Calculated properties

alpha-tungsten(VI) oxide (P4/nmm, tetragonal) was studied in PET-OMat-S (machine-learned potential), where its lowest optical phonon at the zone centre (negative if imaginary) equals -30.40 cm⁻¹. Within PBEsol, HgCd4Se5 (R3m) is found to have a lowest optical phonon at the zone centre (negative if imaginary) of 19.99 cm⁻¹, a mean lattice thermal conductivity at 300 K of 2.295 W/(m K), a lattice thermal conductivity across the c axis at 300 K of 2.686 W/(m K) and a mean lattice thermal conductivity at 300 K with a single isotope of each element of 2.325 W/(m K). Within MACE-MPA-0 (machine-learned potential), Pd$_{3}$MgCu$_{2}$ (P$\bar{3}$m1, trigonal) is found to have a lowest optical phonon at the zone centre (negative if imaginary) of 53.33 cm⁻¹. Within SevenNet-0 (machine-learned potential), CdGaAlSSe$_{3}$ (P1, triclinic) is found to have a lowest optical phonon at the zone centre (negative if imaginary) of 60.01 cm⁻¹. Within PET-OMat-S+D3(BJ) (machine-learned potential), In2Al2PAs3 (R3m) (+1.12% shear strain between [1-100] and [11-20]) is found to have a lowest optical phonon at the zone centre (negative if imaginary) of 38.44 cm⁻¹. W3S8O (Cmmm) (at 4 GPa) was studied in PBEsol, where its lowest optical phonon at the zone centre (negative if imaginary) equals -429.2 cm⁻¹. Within PET-MAD-S 1.6 (machine-learned potential), Pd$_{2}$Cu$_{3}$In (P$\bar{6}$2m, hexagonal) is found to have a lowest optical phonon at the zone centre (negative if imaginary) of 63.36 cm⁻¹. Within r2SCAN, HgZn$_{4}$SSe$_{4}$ (R3m, rhombohedral) ((10$\bar{1}$0) plane strained biaxially by +1%) is found to have a lowest optical phonon at the zone centre (negative if imaginary) of 22.61 cm⁻¹. Within PBEsol, HfNb$_{3}$N$_{4}$ (Pmmm, orthorhombic) is found to have a lowest optical phonon at the zone centre (negative if imaginary) of -198.1 cm⁻¹. Within PBEsol, NiGeO$_{3}$ (R$\bar{3}$, rhombohedral) is found to have a lowest optical phonon at the zone centre (negative if imaginary) of 172.2 cm⁻¹. Zr$_{2}$S (P6$_{3}$/mmc, hexagonal) (+1.5% strain applied along the [0001] axis) was studied in HSE06, where its lowest optical phonon at the zone centre (negative if imaginary) equals 86.32 cm⁻¹. CaSn$_{2}$Sb (P4/mmm, tetragonal) ((001) in-plane biaxial strain of -4.5%, no out-of-plane cell relaxation) was studied in PBEsol, where its lowest optical phonon at the zone centre (negative if imaginary) equals 76.93 cm⁻¹. GaInS$_{2}$ (R3m, rhombohedral) was studied in PET-OMAD-S (machine-learned potential), where its lowest optical phonon at the zone centre (negative if imaginary) equals 57.55 cm⁻¹. In$_{2}$TaNbO$_{8}$ (P2, monoclinic) ((010) in-plane biaxial strain of +1.5%, no out-of-plane cell relaxation) was studied in r2SCAN, where its lowest optical phonon at the zone centre (negative if imaginary) equals 108.2 cm⁻¹, its mean electronic relative permittivity equals 4.713 and its long-wavelength refractive index (mean over directions) equals 2.171. Within r²SCAN+rVV10, VWSe$_{2}$Te$_{2}$ (P3m1, trigonal) is found to have a lowest optical phonon at the zone centre (negative if imaginary) of 22.48 cm⁻¹. Within PBEsol, scandium dioxide (P$\bar{1}$, triclinic) (+3% [001] uniaxial strain, lateral dimensions fixed) is found to have a lowest optical phonon at the zone centre (negative if imaginary) of 61.64 cm⁻¹. IrRh$_{5}$Ni$_{3}$ (P31m, trigonal) (cell parameters taken from Co$_{5}$IrNi$_{3}$) was studied in PBEsol, where its lowest optical phonon at the zone centre (negative if imaginary) equals 138.0 cm⁻¹. Within HSE06, AgAl$_{7}$ (P2/m, monoclinic) is found to have a lowest optical phonon at the zone centre (negative if imaginary) of 70.57 cm⁻¹. Ag2HgGeSe2Te2 (Fmm2) was studied in PBEsol, where its lowest optical phonon at the zone centre (negative if imaginary) equals 12.46 cm⁻¹, its mean lattice thermal conductivity at 300 K equals 0.455 W/(m K) and its mean lattice thermal conductivity at 300 K with a single isotope of each element equals 0.456 W/(m K). Ga$_{4}$AlAs$_{3}$Sb$_{2}$ (R3m, rhombohedral) ((10$\bar{1}$0) plane strained biaxially by -2.4%) was studied in PET-OMAD-S+D3(BJ) (machine-learned potential), where its lowest optical phonon at the zone centre (negative if imaginary) equals 28.11 cm⁻¹. CsKIn$_{2}$O$_{2}$ (Cm, monoclinic) was studied in r2SCAN, where its lowest optical phonon at the zone centre (negative if imaginary) equals 54.22 cm⁻¹, its mean electronic relative permittivity equals 5.104 and its long-wavelength refractive index (mean over directions) equals 2.259. Within optB88-vdW, Ti3Ru (Immm) is found to have a lowest optical phonon at the zone centre (negative if imaginary) of 161.3 cm⁻¹. Nb$_{8}$Al (Fmmm, orthorhombic) was studied in r2SCAN, where its lowest optical phonon at the zone centre (negative if imaginary) equals 99.21 cm⁻¹. RbCs$_{2}$Bi (Fm$\bar{3}$m, cubic) was studied in PBEsol, where its lowest optical phonon at the zone centre (negative if imaginary) equals 31.43 cm⁻¹. Mg$_{4}$RhCu$_{3}$ (P4/mmm, tetragonal) was studied in PET-MAD-S 1.6 (machine-learned potential), where its lowest optical phonon at the zone centre (negative if imaginary) equals 46.04 cm⁻¹. ScZnGaO$_{4}$ (Imma, orthorhombic) was studied in r2SCAN, where its lowest optical phonon at the zone centre (negative if imaginary) equals 115.2 cm⁻¹, its mean lattice thermal conductivity at 300 K equals 13.76 W/(m K) and its mean lattice thermal conductivity at 300 K with a single isotope of each element equals 13.89 W/(m K). Within r2SCAN, SnTiO$_{3}$ (P2$_{1}$/m, monoclinic) is found to have a lowest optical phonon at the zone centre (negative if imaginary) of 55.36 cm⁻¹. Within PET-MAD-S 1.6 (machine-learned potential), RbLiGeF6 (P312) is found to have a lowest optical phonon at the zone centre (negative if imaginary) of 67.46 cm⁻¹. Cd$_{5}$HgZn$_{2}$Te$_{8}$ (P3m1, trigonal) was studied in r2SCAN, where its lowest optical phonon at the zone centre (negative if imaginary) equals 14.51 cm⁻¹, its mean lattice thermal conductivity at 300 K equals 1.855 W/(m K), its lattice thermal conductivity across the c axis at 300 K equals 2.039 W/(m K), its lattice thermal conductivity along the c axis at 300 K equals 1.488 W/(m K) and its mean lattice thermal conductivity at 300 K with a single isotope of each element equals 1.878 W/(m K). TiAgAl5 (P4/mmm) was studied in EAM (force field), where its lowest optical phonon at the zone centre (negative if imaginary) equals 92.02 cm⁻¹. Within SevenNet-l3i5 (machine-learned potential), Sr$_{2}$IrBiO$_{6}$ (P$\bar{1}$, triclinic) (remark: not the ground state) is found to have a lowest optical phonon at the zone centre (negative if imaginary) of 59.70 cm⁻¹. HfSn3O8 (Pm) was studied in PBEsol, where its lowest optical phonon at the zone centre (negative if imaginary) equals 43.80 cm⁻¹, its mean electronic relative permittivity equals 4.200 and its long-wavelength refractive index (mean over directions) equals 2.049.